Computed values

When a neutral Si-on-Ge antisite (4-fold site) in Ge3Si3N8 (R-3m) (28-atom cell) is calculated with DFT (PBE), the average displacement of first-nearest-neighbor atoms away from the defect site is -0.073 Å and the largest displacement magnitude among host-lattice atoms is 0.085 Å.

When neutral V<sub>Si</sub> in ZrCuSiAs (P4/nmm) (32-atom host supercell) is calculated with DFT (PBEsol), the average displacement of first-nearest-neighbor atoms away from the defect site is 0.014 Å and the largest displacement magnitude among host-lattice atoms is 0.061 Å.

When neutral V<sub>Al</sub> in InAlPAs (P3m1) (36-atom host supercell) is calculated with DFT (PBE), the average displacement of first-nearest-neighbor atoms away from the defect site is -0.119 Å and the largest displacement magnitude among host-lattice atoms is 0.656 Å.

When neutral V<sub>Ti</sub> (site 2 of 3) in ordered Zr<sub>0.25</sub>Ti<sub>0.75</sub>O<sub>2</sub> (Pm) (24-atom host supercell) is calculated with DFT (r2SCAN), the average displacement of first-nearest-neighbor atoms away from the defect site is -0.142 Å and the largest displacement magnitude among host-lattice atoms is 1.479 Å.

When neutral V<sub>Sn</sub> (site 1 of 2) in LiAlSn<sub>2</sub>O<sub>6</sub> (R3) (40-atom host supercell) is calculated with DFT (PBEsol), the average displacement of first-nearest-neighbor atoms away from the defect site is 0.189 Å and the largest displacement magnitude among host-lattice atoms is 0.574 Å.

When a neutral Ge vacancy in MgGeO3 (R32) (40-atom cell) is calculated with DFT (PBE), the average displacement of first-nearest-neighbor atoms away from the defect site is 0.209 Å and the largest displacement magnitude among host-lattice atoms is 0.245 Å.

When neutral V<sub>N</sub> (next to 3 Si) in ordered Ge<sub>0.5</sub>Si<sub>2.5</sub>N<sub>4</sub> (I-4) (28-atom host supercell) is calculated with DFT (PBEsol), the average displacement of first-nearest-neighbor atoms away from the defect site is -0.059 Å and the largest displacement magnitude among host-lattice atoms is 0.194 Å.

We ran rVV10 on a neutral Te vacancy (site 6 of 7) in W4SeTe7 (P3m1) (36-atom cell) and found that its average displacement of first-nearest-neighbor atoms away from the defect site is -0.255 Å and its largest displacement magnitude among host-lattice atoms is 0.290 Å.

When neutral Se<sub>Si</sub> in SiSe<sub>2</sub> (Ibam) (36-atom host supercell) is calculated with PBE+D3(BJ), the average displacement of first-nearest-neighbor atoms away from the defect site is 0.222 Å and the largest displacement magnitude among host-lattice atoms is 0.401 Å.

When neutral Ga<sub>As</sub> (next to 1 Al, 2 Ga and 1 In) in InGa<sub>3</sub>AlAs<sub>5</sub> (P1) (30-atom host supercell) is calculated with DFT (PBE), the average displacement of first-nearest-neighbor atoms away from the defect site is -0.012 Å and the largest displacement magnitude among host-lattice atoms is 0.085 Å.

We ran DFT (r2SCAN) on neutral V<sub>N</sub> (site 3 of 6) in Ga<sub>2</sub>AlN<sub>3</sub> (Cm) (36-atom host supercell) and found that its average displacement of first-nearest-neighbor atoms away from the defect site is -0.068 Å and its largest displacement magnitude among host-lattice atoms is 0.102 Å.

When neutral vanadium on the Nb site in VTaNbC<sub>3</sub> (P3m1) (24-atom host supercell) is calculated with DFT (r2SCAN), the average displacement of first-nearest-neighbor atoms away from the defect site is -0.045 Å and the largest displacement magnitude among host-lattice atoms is 0.123 Å.

When a neutral Ni vacancy (site 1 of 3) in PdNi3Si4 (P21/m) (32-atom cell) is calculated with DFT (PBE), the average displacement of first-nearest-neighbor atoms away from the defect site is -0.054 Å and the largest displacement magnitude among host-lattice atoms is 0.305 Å.

When neutral Li<sub>Na</sub> in NaLiTa<sub>2</sub>O<sub>6</sub> (R3) (40-atom host supercell) is calculated with DFT (PBE), the average displacement of first-nearest-neighbor atoms away from the defect site is -0.074 Å and the largest displacement magnitude among host-lattice atoms is 0.126 Å.

We ran DFT (PBEsol) on neutral V<sub>O</sub> (next to 3 Mg and 3 Zn) in Mg<sub>2</sub>ZnO<sub>3</sub> (P-3m1) (24-atom host supercell) and found that its average displacement of first-nearest-neighbor atoms away from the defect site is -0.041 Å and its largest displacement magnitude among host-lattice atoms is 0.142 Å.

When neutral B<sub>Ga</sub> (site 2 of 5) in Ga<sub>5</sub>BP<sub>6</sub> (P3m1) (36-atom host supercell) is calculated with DFT (r2SCAN), the average displacement of first-nearest-neighbor atoms away from the defect site is -0.277 Å and the largest displacement magnitude among host-lattice atoms is 0.297 Å.